Computed values

formula; case; functional; remark; saturation density of molecules, until sites are exhausted or further molecules bind over 0.5 eV more weakly than the first [molecules per nm²]
a-HfO2 with an OH site density of 6.7 sites/nm²; inhibitor layer of p-toluidine (bound by toluidine + OH* → C7H8N* + H2O), 1.19 nm² supercell; HSE06-D3(BJ)//r2SCAN+rVV10; "r2SCAN+rVV10 missed its lab check on layers' densities and losses; one patch of a glass that a learned potential made; the full layer is unfavourable at 200 °C and 100 Pa"; 4.2